When an O atom (bonded to 2 In and 1 Ga at 1.84 to 2.16 Å) in amorphous InGaZnO4 of low density (5.53 g/cm³) (defect-free, quenched sample 4) is calculated with DFT (r2SCAN) (remark: such values missed their lab check; a learned potential made the glass), the oxygen-17 quadrupolar coupling C_Q is 4.61 MHz and the asymmetry parameter of the nuclear quadrupole interaction is 0.46.